First-principles data

Q: What does DFT (PBEsol) give for hafnium titanium germanide (HfTiGe2) in Pmma, orthorhombic (uniaxial strain ∥ [001]: -2.4%) (remark: doubtful)?
A: The total energy per atom referenced to zero strain is 3.117 meV per atom.

Q: What does PBE+D3 give for a two-dimensional (2D) nanosheet of As2Te3 (biaxial strain ε∥ = +1.6%)?
A: The total energy per atom referenced to zero strain is 3.112 meV per atom and the avg. in-plane σ2D (tension > 0) is 0.735 N/m.

Q: What does MEAM (force field) give for L12 Pd3Fe ((001)-plane biaxial strain: +2.4%)?
A: The total energy per atom referenced to zero strain is 6.740 meV per atom and the mean in-plane stress σ∥ (positive = tensile) is 2.996 GPa.

Task: estimate the DFT (PBEsol) result for LiNO3 in R-3c, rhombohedral (uniaxial strain ∥ [11-20]: +0.75%).
Answer: total energy per atom referenced to zero strain 0.039 meV per atom and uniaxial tensile stress (negative in compression) 0.672 GPa

Q: What does MACE-MPA-0+D3(BJ) (machine-learned potential) give for W4Se5Te3 in Cm, monoclinic (uniaxial strain ∥ [001]: +0.75%)?
A: The total energy per atom referenced to zero strain is 0.561 meV per atom and the uniaxial tensile stress (negative in compression) is 1.079 GPa.

Q: What does MACE-MPA-0 (machine-learned potential) give for Fe4CoPtNi4 intermetallic in Pm, monoclinic ((001)-plane biaxial strain: +4.5%)?
A: The total energy per atom referenced to zero strain is 47.09 meV per atom and the mean in-plane stress σ∥ (positive = tensile) is 12.60 GPa.

Q: What does PET-OMat-S (machine-learned potential) give for fluorite-type CoSi2 ((001)-plane biaxial strain: +1%)?
A: The total energy per atom referenced to zero strain is 2.007 meV per atom and the mean in-plane stress σ∥ (positive = tensile) is 2.331 GPa.

Q: What does PET-OMat-S (machine-learned potential) give for MgAgAs-type ErNiSb (-2.25% biaxial (001) strain at constant perpendicular cell length)?
A: The total energy per atom referenced to zero strain is 16.74 meV per atom and the mean in-plane stress σ∥ (positive = tensile) is -6.196 GPa.

Q: What does SevenNet-l3i5 (machine-learned potential) give for gallium aluminum oxide (GaAl3O6) in R3, rhombohedral ((0001)-plane biaxial strain: +2.4%)?
A: The total energy per atom referenced to zero strain is 15.87 meV per atom and the mean in-plane stress σ∥ (positive = tensile) is 11.32 GPa.

Task: estimate the SevenNet-l3i5 (machine-learned potential) result for hexagonal-diamond Ge in P63/mmc (+1.5% biaxial strain in the (0001) plane, other dimensions held).
Answer: total energy per atom referenced to zero strain 4.114 meV per atom and mean in-plane stress σ∥ (positive = tensile) 1.762 GPa

Task: estimate the DFT (PBEsol) result for MgAl3 in Cmmm (+3% biaxial strain in the (001) plane, other dimensions held) (remark: doubtful).
Answer: total energy per atom referenced to zero strain 14.13 meV per atom

Task: estimate the DFT (PBEsol) result for chromium hafnium niobium nitride (CrHf4NbN6) in P-3m1, trigonal (uniaxial strain ∥ [0001]: +2.4%) (remark: doubtful).
Answer: total energy per atom referenced to zero strain 5.277 meV per atom

Q: What does DFT (PBEsol) give for rock-salt YN in Fm-3m (-0.8% uniaxial strain along [110])?
A: The total energy per atom referenced to zero strain is 0.967 meV per atom and the uniaxial tensile stress (negative in compression) is -2.490 GPa.

Q: What does WC give for a two-dimensional (2D) nanosheet of SnGeS2Se2 (uniaxial Δa/a0 = +2%, with a the shortest lattice vector)?
A: The total energy per atom referenced to zero strain is 2.828 meV per atom and the uniaxial stress (tension positive) is 1.245 N/m.

Q: What does CHGNet 0.3.0 (machine-learned potential) give for zinc-blende CdS in F-43m, cubic (+3% biaxial (001) strain at constant perpendicular cell length)?
A: The total energy per atom referenced to zero strain is 13.88 meV per atom and the mean in-plane stress σ∥ (positive = tensile) is 2.551 GPa.

Task: estimate the DFT (PBE) result for cadmium zinc gallium oxide (CdZnGa4O8) in C2/m, monoclinic ((001)-plane biaxial strain: -1%).
Answer: total energy per atom referenced to zero strain 2.310 meV per atom and mean in-plane stress σ∥ (positive = tensile) -3.057 GPa

Q: What does DFT-LDA give for cubic perovskite LaAlO3 (uniaxial strain ∥ [111]: -4.5%)?
A: The total energy per atom referenced to zero strain is 29.63 meV per atom and the uniaxial tensile stress (negative in compression) is -20.32 GPa.

Q: What does r2SCAN meta-GGA give for titanium tungsten oxide (TiWO5) in Amm2, orthorhombic ((001)-plane biaxial strain: -2.4%)?
A: The total energy per atom referenced to zero strain is 26.14 meV per atom and the mean in-plane stress σ∥ (positive = tensile) is -12.97 GPa.

Q: What does GFN1-xTB (tight binding) give for a two-dimensional (2D) nanosheet of Mo2S3Se (biaxial strain ε∥ = -1%)?
A: The total energy per atom referenced to zero strain is 2.065 meV per atom and the avg. in-plane σ2D (tension > 0) is -1.074 N/m.

Task: estimate the PBE+D3(BJ) result for a two-dimensional (2D) nanosheet of Sb2SSeTe (biaxial strain ε∥ = +4.5%).
Answer: total energy per atom referenced to zero strain 30.20 meV per atom and avg. in-plane σ2D (tension > 0) 3.460 N/m

Task: estimate the DFT (PBE) result for ilmenite-type ZnGeO3 (uniaxial strain ∥ [1-100]: -2%).
Answer: total energy per atom referenced to zero strain 2.980 meV per atom and uniaxial tensile stress (negative in compression) -4.503 GPa

Task: estimate the vdW-DF-cx result for cubic diamond (C) (uniaxial strain ∥ [001]: -3%).
Answer: total energy per atom referenced to zero strain 16.42 meV per atom and uniaxial tensile stress (negative in compression) -30.69 GPa

Task: estimate the PET-MAD-S 1.6 (machine-learned potential) result for TiNiAl2 intermetallic in Pmc21, orthorhombic ((100)-plane biaxial strain: +3%).
Answer: total energy per atom referenced to zero strain 14.84 meV per atom and mean in-plane stress σ∥ (positive = tensile) 5.283 GPa

Q: What does DFT (PBE) give for rubidium cadmium hafnium selenide (Rb2CdHfSe4) in P-6m2, hexagonal ((0001)-plane biaxial strain: -0.75%)?
A: The total energy per atom referenced to zero strain is 0.861 meV per atom and the mean in-plane stress σ∥ (positive = tensile) is -0.486 GPa.

Q: What does rigid-ion Morse (force field) give for GeSiO4 in I41md, tetragonal ((001)-plane biaxial strain: -0.5%)?
A: The total energy per atom referenced to zero strain is 0.636 meV per atom and the mean in-plane stress σ∥ (positive = tensile) is -2.314 GPa.

Task: estimate the PET-OMat-S+D3(BJ) (machine-learned potential) result for 2H-WSe2 (uniaxial strain ∥ [0001]: -3%).
Answer: total energy per atom referenced to zero strain 3.924 meV per atom and uniaxial tensile stress (negative in compression) -2.275 GPa

Task: estimate the revTPSS result for Ti4Nb3Al9 intermetallic in P4/mmm, tetragonal ((001)-plane biaxial strain: -2%) (remark: doubtful).
Answer: total energy per atom referenced to zero strain 10.23 meV per atom

Q: What does rigid-ion Morse (force field) give for barium zirconium titanium oxide (Ba2ZrTiO6) in Fm-3m, cubic (uniaxial strain ∥ [001]: -2.4%)?
A: The total energy per atom referenced to zero strain is 5.082 meV per atom and the uniaxial tensile stress (negative in compression) is -5.143 GPa.

Task: estimate the MACE-MPA-0 (machine-learned potential) result for Mn3Sn intermetallic in P63/mmc, hexagonal ((0001)-plane biaxial strain: +0.5%).
Answer: total energy per atom referenced to zero strain 0.467 meV per atom and mean in-plane stress σ∥ (positive = tensile) 0.985 GPa

Task: estimate the MACE-MPA-0 (machine-learned potential) result for Sn4S5Se3 in Cm, monoclinic (uniaxial strain ∥ [100]: -0.8%).
Answer: total energy per atom referenced to zero strain 0.284 meV per atom and uniaxial tensile stress (negative in compression) -0.445 GPa

Q: What does DFT (PBE) give for titanium oxide (TiO2) in Pnma, orthorhombic (+2% biaxial (010) strain at constant perpendicular cell length)?
A: The total energy per atom referenced to zero strain is 9.241 meV per atom and the mean in-plane stress σ∥ (positive = tensile) is 4.608 GPa.

Q: What does PET-OMAD-S (machine-learned potential) give for WCu intermetallic in P4/mmm, tetragonal ((001)-plane biaxial strain: -3%)?
A: The total energy per atom referenced to zero strain is 27.86 meV per atom and the mean in-plane stress σ∥ (positive = tensile) is -11.61 GPa.